Calculated properties

harmonic transition-state theory on RPBE//rev-vdW-DF2 gives the transfer of one fluorine atom from adsorbed Al(N(CH₃)₂)F₂ to the Al/Ru-terminated RuAl(110) surface leaving adsorbed Al(N(CH₃)₂)F a log10 of the forward rate constant in s⁻¹ (200 °C) of 6.1, a log10 of the forward rate constant in s⁻¹ (300 °C) of 7.4, a log10 of the forward rate constant in s⁻¹ (400 °C) of 8.3, a log10 of the backward rate constant in s⁻¹ (300 °C, per site at unit coverages) of 11.8 and a log10 of the reaction probability per collision from the gas (300 °C) of -1.7.
harmonic transition-state theory on RPBE//rev-vdW-DF2 predicts that the reaction Rh(MeCp)(chd)* → Rh(chd)* + (MeCp)* on Rh(211) precovered with 11.2 H per nm² (1.78 nm² cell, chd: 1,3-cyclohexadiene) (remark: an adsorbate's ring lies on the surface, and has nearly left its metal; may be too fast, as any rise to the separated fragments isn't counted; the reactant is unbound in this method, so this means little) has a log10 of the forward rate constant in s⁻¹ (200 °C) of 13.0, a log10 of the forward rate constant in s⁻¹ (300 °C) of 13.1 and a log10 of the forward rate constant in s⁻¹ (400 °C) of 13.1.
harmonic transition-state theory on r²SCAN+rVV10//rev-vdW-DF2 predicts that the reaction N2O* → N2* + O* on Mo(110) precovered with 2.3 acac per nm² (1.75 nm² cell, acac: acetylacetonate) (remark: the same calculation in rev-vdW-DF2 missed its lab check on clean surfaces' barriers; the layer rearranges into a higher form than its reference, and a lower one may exist; an adsorbed state may be short-lived; it may split as it lands; the layer has a lower arrangement that the search missed) has a log10 of the forward rate constant in s⁻¹ (200 °C) of 12.6, a log10 of the forward rate constant in s⁻¹ (300 °C) of 12.7 and a log10 of the forward rate constant in s⁻¹ (400 °C) of 12.8.
harmonic transition-state theory on rev-vdW-DF2 gives the reaction HCHO* → HCO* + H* on Ru(0001) precovered with 5.9 Cl per nm² (1.02 nm² cell) (remark: this method missed its lab check on clean surfaces' barriers) a log10 of the forward rate constant in s⁻¹ (200 °C) of 13.0, a log10 of the forward rate constant in s⁻¹ (300 °C) of 13.1, a log10 of the forward rate constant in s⁻¹ (400 °C) of 13.1 and a log10 of the backward rate constant in s⁻¹ (300 °C, per site at unit coverages) of 7.0.
harmonic transition-state theory on r²SCAN+rVV10//rev-vdW-DF2 predicts that CH₃CC(a) → CH₂CC(a) + H(a) on CoSi₂(110)-Co/Si (remark: the same calculation in rev-vdW-DF2 missed its lab check on barriers) has a log10 of the forward rate constant in s⁻¹ (200 °C) of 0.3, a log10 of the forward rate constant in s⁻¹ (300 °C) of 2.4, a log10 of the forward rate constant in s⁻¹ (400 °C) of 3.9 and a log10 of the backward rate constant in s⁻¹ (300 °C, per site at unit coverages) of 4.3.
harmonic transition-state theory on rev-vdW-DF2 predicts that CH₃C(O)₂CHC(C)O* → CH₃C(O)₂CHCO* + C* on Ir(100) (remark: this method missed its lab check on barriers) has a log10 of the forward rate constant in s⁻¹ (200 °C) of 3.1, a log10 of the forward rate constant in s⁻¹ (300 °C) of 4.9, a log10 of the forward rate constant in s⁻¹ (400 °C) of 6.3 and a log10 of the backward rate constant in s⁻¹ (300 °C, per site at unit coverages) of -1.1.
harmonic transition-state theory on rev-vdW-DF2 gives the decomposition of HfNF₂* into HfF₂* and N* over Hf/N-terminated HfN(100) (remark: this method missed its lab check on barriers; the saddle has no imaginary mode on a rigid slab; a much lower path may exist) a log10 of the forward rate constant in s⁻¹ (200 °C) of -17.3, a log10 of the forward rate constant in s⁻¹ (300 °C) of -11.9, a log10 of the forward rate constant in s⁻¹ (400 °C) of -8.2 and a log10 of the backward rate constant in s⁻¹ (300 °C, per site at unit coverages) of 7.6.
harmonic transition-state theory on RPBE//rev-vdW-DF2 predicts that cyclo[C(CH₃)(SiCl₃)CHCHCHCH]* splitting into (MeCp)* and SiCl₃* on ScSi(010) (Sc/Si termination, axes c < a < b) (remark: the path may rise further; the barrier may be far too high, as the path may not begin at the reactant's lowest pose; only an estimate, as no saddle converged; the reactant is unbound in this method, so this means little) has a log10 of the forward rate constant in s⁻¹ (200 °C) of 10.3, a log10 of the forward rate constant in s⁻¹ (300 °C) of 10.8 and a log10 of the forward rate constant in s⁻¹ (400 °C) of 11.1.
harmonic transition-state theory on rev-vdW-DF2 gives CH₃C(CH)O(a) → CH₃CO(a) + CH(a) on the platinum (111) surface (remark: this method missed its lab check on barriers) a log10 of the forward rate constant in s⁻¹ (200 °C) of 4.8, a log10 of the forward rate constant in s⁻¹ (300 °C) of 6.2, a log10 of the forward rate constant in s⁻¹ (400 °C) of 7.1 and a log10 of the backward rate constant in s⁻¹ (300 °C, per site at unit coverages) of 0.3.
harmonic transition-state theory on optB88-vdW//rev-vdW-DF2 predicts that the reaction CH₂C* → CH₂* + C* on theta-CuAl₂(101) with mixed Al/Cu termination (remark: the same calculation in rev-vdW-DF2 missed its lab check on barriers; the surface itself rearranges) has a log10 of the forward rate constant in s⁻¹ (200 °C) of -3.2, a log10 of the forward rate constant in s⁻¹ (300 °C) of -0.3, a log10 of the forward rate constant in s⁻¹ (400 °C) of 1.7 and a log10 of the backward rate constant in s⁻¹ (300 °C, per site at unit coverages) of 2.9.
harmonic transition-state theory on optB88-vdW//rev-vdW-DF2 predicts that the reaction H2O* + Cl* → HCl* + OH* on Al-terminated NiAl(100) (remark: the same calculation in rev-vdW-DF2 missed its lab check on barriers; freeing the products takes more than this barrier; a lower minimum lies just before the saddle; no saddle, and the path may rise further; a reactant or product has no intact minimum) has a log10 of the forward rate constant in s⁻¹ (200 °C, per site at unit coverages) of 5.7, a log10 of the forward rate constant in s⁻¹ (300 °C, per site at unit coverages) of 6.9 and a log10 of the forward rate constant in s⁻¹ (400 °C, per site at unit coverages) of 7.8.
harmonic transition-state theory on rev-vdW-DF2 gives the surface reaction Si₃H₈* ⟶ SiH₃SiHSiH₃* + H* over Si-terminated MnP-type RhSi (011) (b < a < c) bearing 12.6 Si per nm² of precoverage (surface cell area 1.58 nm²) (remark: this method missed its lab check on clean surfaces' barriers; the search may have missed a lower arrangement of the layer) a log10 of the forward rate constant in s⁻¹ (200 °C) of 9.9, a log10 of the forward rate constant in s⁻¹ (300 °C) of 10.2, a log10 of the forward rate constant in s⁻¹ (400 °C) of 10.5, a log10 of the backward rate constant in s⁻¹ (300 °C, per site at unit coverages) of 3.7 and a log10 of the reaction probability per collision from the gas (300 °C) of -1.4.
harmonic transition-state theory on optB88-vdW//rev-vdW-DF2 predicts that the reaction Ni(iPr-dad)2* → Ni(iPr-dad)* + iPr-dad* on Ni/Si-terminated NiSi(111) precovered with 0.6 iPr-dad per nm² (1.54 nm² cell, iPr-dad: 1,4-diisopropyl-1,4-diazabutadiene) (remark: the same calculation in rev-vdW-DF2 missed its lab check on clean surfaces' barriers; the layer rearranges into a higher form than its reference, and a lower one may exist; DFT didn't follow the whole path; may be too fast, as any rise to the separated fragments isn't counted) has a log10 of the forward rate constant in s⁻¹ (200 °C) of 7.7, a log10 of the forward rate constant in s⁻¹ (300 °C) of 8.7 and a log10 of the forward rate constant in s⁻¹ (400 °C) of 9.4.
harmonic transition-state theory on optB88-vdW//rev-vdW-DF2 predicts that the reaction cyclo[C(CH3)CH2CH2CH2CH2]* → cyclo[C(CH3)CH2CH2CH2CH]* + H* on Si-terminated HfSi(210) (axes b < c < a) (remark: the same calculation in rev-vdW-DF2 missed its lab check on barriers) has a log10 of the forward rate constant in s⁻¹ (200 °C) of 9.8, a log10 of the forward rate constant in s⁻¹ (300 °C) of 10.5, a log10 of the forward rate constant in s⁻¹ (400 °C) of 11.0 and a log10 of the backward rate constant in s⁻¹ (300 °C, per site at unit coverages) of 8.1.